Computed values

crystal, system, theory, remark, result
Cu in place of one Co atom 4.0 Å below the ferromagnetic Co(0001) surface, -, rev-vdW-DF2, this method missed its lab check on pure metals, "substitution energy (Cu taken from solid Cu, Co returned to ferromagnetic solid Co) 0.44 eV"
one S dopant at a first-layer Mo lattice site of the Mo(110) slab, S relaxes off the site, BEEF-vdW on rescaled rev-vdW-DF2 geometries, the same calculation in rev-vdW-DF2 missed its lab check on pure metals, "substitution energy (S taken from gaseous H2S minus H2, Mo returned to solid Mo) -1.55 eV; segregation energy (from the like site 4.4 Å deep, negative if this site is favored) -2.86 eV"
W in place of one Si atom 1.5 Å below the Si-terminated CoSi2(111) surface, -, r²SCAN+rVV10 on rescaled rev-vdW-DF2 geometries, the same calculation in rev-vdW-DF2 missed its lab check on pure metals; the thin clean slab is slightly more stable with its upper planes slid, "substitution energy (W taken from solid W, Si returned to solid Si) 1.11 eV; segregation energy (from the like site 6.1 Å deep, negative if this site is favored) 0.14 eV"
Ti5Si3(0001) slab with one P atom substituted at the Ti site 3.8 Å below its Si/Ti-terminated surface, -, RPBE on rescaled rev-vdW-DF2 geometries, the same calculation in rev-vdW-DF2 missed its lab check on pure metals, "substitution energy (P taken from gaseous PH3 minus 3/2 H2, Ti returned to solid Ti) 2.11 eV"
single Ti-for-Si substitution in the terminating Si plane of PtSi(011), axes b < a < c, RPBE on rescaled rev-vdW-DF2 geometries, "the same calculation in rev-vdW-DF2 missed its lab check on pure metals; magnetic, but relaxed without spin", "substitution energy (Ti taken from solid Ti, Si returned to solid Si) 0.52 eV; segregation energy (from the like site 5.1 Å deep, negative if this site is favored) 0.25 eV"
one tantalum atom incorporated on the aluminum sublattice of Al3Sc at 4.9 Å below the Al/Sc-terminated (111) face, -, BEEF-vdW on rescaled rev-vdW-DF2 geometries, the same calculation in rev-vdW-DF2 missed its lab check on pure metals, "substitution energy (Ta taken from solid Ta, Al returned to solid Al) 1.38 eV"
one Ti dopant at a first-layer Cu lattice site of the Cu(110) slab, -, rev-vdW-DF2, this method missed its lab check on pure metals, "substitution energy (Ti taken from solid Ti, Cu returned to solid Cu) 0.61 eV; segregation energy (from the like site 3.7 Å deep, negative if this site is favored) 0.40 eV"
As in place of one Al atom 4.7 Å below the Al(111) surface, -, BEEF-vdW on rescaled rev-vdW-DF2 geometries, the same calculation in rev-vdW-DF2 missed its lab check on pure metals, "substitution energy (As taken from gaseous AsH3 minus 3/2 H2, Al returned to solid Al) -0.12 eV"
single Pt_Ru defect on a site 3.9 Å under the stepped (10-15) surface of Ru, -, rev-vdW-DF2, this method missed its lab check on pure metals, "substitution energy (Pt taken from solid Pt, Ru returned to solid Ru) -0.02 eV"
CoAl(110) slab with one Sn atom substituted at the Co site 0.2 Å below its Al/Co-terminated surface, Sn relaxes off the site, RPBE on rescaled rev-vdW-DF2 geometries, "the same calculation in rev-vdW-DF2 missed its lab check on pure metals; metastable, as the impurity lies lower away from the site", "substitution energy (Sn taken from solid α-Sn, Co returned to ferromagnetic solid Co) 0.08 eV; segregation energy (from the like site 4.1 Å deep, negative if this site is favored) -3.81 eV"
Al3Ta(110) slab with one Mo atom substituted at the Ta site 1.3 Å below its Al-terminated surface, -, BEEF-vdW on rescaled rev-vdW-DF2 geometries, the same calculation in rev-vdW-DF2 missed its lab check on pure metals, "substitution energy (Mo taken from solid Mo, Ta returned to solid Ta) 0.10 eV; segregation energy (from the like site 4.0 Å deep, negative if this site is favored) 0.15 eV"
Sb in place of one Pd atom 3.9 Å below the Pd(100) surface, -, r²SCAN+rVV10 on rescaled rev-vdW-DF2 geometries, the same calculation in rev-vdW-DF2 missed its lab check on pure metals, "substitution energy (Sb taken from gaseous SbH3 minus 3/2 H2, Pd returned to solid Pd) -3.52 eV"
NbSi2(10-12) slab with one Hf atom substituted at the Nb site 0.7 Å below its Si-terminated surface, -, BEEF-vdW on rescaled rev-vdW-DF2 geometries, the same calculation in rev-vdW-DF2 missed its lab check on pure metals, "substitution energy (Hf taken from solid Hf, Nb returned to solid Nb) 0.11 eV; segregation energy (from the like site 4.1 Å deep, negative if this site is favored) -0.20 eV"
Ru substituting for one Si atom at a depth of 2.7 Å in Si-terminated IrSi(011), axes b < a < c, rev-vdW-DF2, "this method missed its lab check on pure metals; a whole plane shifted sideways, so it may depend on the slab's size", "substitution energy (Ru taken from solid Ru, Si returned to solid Si) 3.44 eV"
Br substituting for one Ti atom at a depth of 2.2 Å in Ti(0001), -, BEEF-vdW on rescaled rev-vdW-DF2 geometries, "the same calculation in rev-vdW-DF2 missed its lab check on pure metals; magnetic, but relaxed without spin", "substitution energy (Br taken from gaseous HBr minus ½ H2, Ti returned to solid Ti) 1.43 eV; segregation energy (from the like site 4.5 Å deep, negative if this site is favored) 0.34 eV"
one H atom replacing one Si atom 4.4 Å under the Si-terminated (112) face of WSi2 in its tetragonal form, "H sits at the side of the vacancy, whose formation is included", BEEF-vdW on rescaled rev-vdW-DF2 geometries, the same calculation in rev-vdW-DF2 missed its lab check on pure metals, "substitution energy (H taken from gaseous ½ H2, Si returned to solid Si) 2.45 eV"
Sn in place of one Rh atom 4.0 Å below the Rh(110) surface, -, BEEF-vdW on rescaled rev-vdW-DF2 geometries, the same calculation in rev-vdW-DF2 missed its lab check on pure metals, "substitution energy (Sn taken from solid α-Sn, Rh returned to solid Rh) -0.74 eV"
N in place of one Ir atom 4.6 Å below the stepped Ir(211) surface, N relaxes off the site, rev-vdW-DF2, this method missed its lab check on pure metals, "substitution energy (N taken from gaseous NH3 minus 3/2 H2, Ir returned to solid Ir) 4.52 eV"
Pt in place of one Si atom 2.7 Å below the Si-terminated hexagonal MoSi2(10-11) surface, -, BEEF-vdW on rescaled rev-vdW-DF2 geometries, the same calculation in rev-vdW-DF2 missed its lab check on pure metals, "substitution energy (Pt taken from solid Pt, Si returned to solid Si) 1.02 eV; segregation energy (from the like site 4.5 Å deep, negative if this site is favored) -0.40 eV"
Mo3Si(110) slab with one In atom substituted at the Mo site 1.5 Å below its Si-terminated surface, In relaxes off the site, r²SCAN+rVV10 on rescaled rev-vdW-DF2 geometries, the same calculation in rev-vdW-DF2 missed its lab check on pure metals, "substitution energy (In taken from gaseous InH3 minus 3/2 H2, Mo returned to solid Mo) -0.68 eV; segregation energy (from the like site 4.1 Å deep, negative if this site is favored) -1.50 eV"
Mg in place of one Si atom in the top plane of the Si-terminated TaSi2(10-12) surface, -, r²SCAN+rVV10 on rescaled rev-vdW-DF2 geometries, the same calculation in rev-vdW-DF2 missed its lab check on pure metals, "substitution energy (Mg taken from solid Mg, Si returned to solid Si) 1.12 eV; segregation energy (from the like site 4.2 Å deep, negative if this site is favored) -0.48 eV"
one aluminum atom incorporated on the cobalt sublattice of CoSi at 0.9 Å below the Co/Si-terminated (100) face, Al relaxes off the site, r²SCAN+rVV10 on rescaled rev-vdW-DF2 geometries, the same calculation in rev-vdW-DF2 missed its lab check on pure metals; the slab may have a lower magnetic state; the clean slab may be magnetic, "substitution energy (Al taken from solid Al, Co returned to ferromagnetic solid Co) 0.57 eV"
Mg in place of one Si atom 4.9 Å below the Ni/Si-terminated NiSi(111) surface, axes b < a < c, rev-vdW-DF2, this method missed its lab check on pure metals, "substitution energy (Mg taken from solid Mg, Si returned to solid Si) 0.63 eV"
NiAl(100) slab with one F atom substituted at the Ni site 1.4 Å below its Al-terminated surface, F relaxes off the site, BEEF-vdW on rescaled rev-vdW-DF2 geometries, "the same calculation in rev-vdW-DF2 missed its lab check on pure metals; the clean slab may be magnetic; metastable, as the impurity lies over 1 eV lower away from the site", "substitution energy (F taken from gaseous HF minus ½ H2, Ni returned to ferromagnetic solid Ni) 1.53 eV"
one P atom filling a single Ti vacancy 4.7 Å beneath the Si-terminated (111) facet of TiSi2 (C54), axes a < b < c, r²SCAN+rVV10 on rescaled rev-vdW-DF2 geometries, the same calculation in rev-vdW-DF2 missed its lab check on pure metals; the clean surface is partly reconstructed, "substitution energy (P taken from gaseous PH3 minus 3/2 H2, Ti returned to solid Ti) 4.21 eV"
one C dopant at a first-layer W lattice site of the W(110) slab, C relaxes off the site, r²SCAN+rVV10 on rescaled rev-vdW-DF2 geometries, the same calculation in rev-vdW-DF2 missed its lab check on pure metals, "substitution energy (C taken from gaseous CH4 minus 2 H2, W returned to solid W) 2.81 eV; segregation energy (from the like site 4.4 Å deep, negative if this site is favored) -1.91 eV"
Ru substituting for one Al atom at a depth of 4.0 Å in Al-terminated Al3Ti(110), -, rev-vdW-DF2, this method missed its lab check on pure metals, "substitution energy (Ru taken from solid Ru, Al returned to solid Al) 0.81 eV"
As in place of one Si atom 0.6 Å below the Ni-terminated δ-Ni2Si(100) surface, "axes b < a < c, As relaxes off the site", r²SCAN+rVV10 on rescaled rev-vdW-DF2 geometries, the same calculation in rev-vdW-DF2 missed its lab check on pure metals; the clean slab may be magnetic, "substitution energy (As taken from gaseous AsH3 minus 3/2 H2, Si returned to solid Si) -0.99 eV"
Al-terminated (001) surface of θ-CuAl2 with one first-layer Al atom replaced by C, C relaxes off the site, BEEF-vdW on rescaled rev-vdW-DF2 geometries, the same calculation in rev-vdW-DF2 missed its lab check on pure metals, "substitution energy (C taken from gaseous CH4 minus 2 H2, Al returned to solid Al) 2.87 eV; segregation energy (from the like site 4.7 Å deep, negative if this site is favored) -0.76 eV"
Zn in place of one Si atom 2.6 Å below the Si-terminated MnP-type RhSi(011) surface, axes b < a < c, RPBE on rescaled rev-vdW-DF2 geometries, the same calculation in rev-vdW-DF2 missed its lab check on pure metals, "substitution energy (Zn taken from solid Zn, Si returned to solid Si) 1.49 eV; segregation energy (from the like site 4.2 Å deep, negative if this site is favored) -0.02 eV"
one boron atom incorporated on the aluminum sublattice of RuAl at 2.1 Å below the Al/Ru-terminated (110) face, -, BEEF-vdW on rescaled rev-vdW-DF2 geometries, the same calculation in rev-vdW-DF2 missed its lab check on pure metals, "substitution energy (B taken from gaseous BH3 minus 3/2 H2, Al returned to solid Al) 1.07 eV; segregation energy (from the like site 4.2 Å deep, negative if this site is favored) -0.14 eV"
Pt in place of one Ti atom 1.3 Å below the Al-terminated γ-TiAl(110) surface, indices of the four-atom cell, BEEF-vdW on rescaled rev-vdW-DF2 geometries, the same calculation in rev-vdW-DF2 missed its lab check on pure metals, "substitution energy (Pt taken from solid Pt, Ti returned to solid Ti) -1.14 eV; segregation energy (from the like site 4.2 Å deep, negative if this site is favored) -0.37 eV"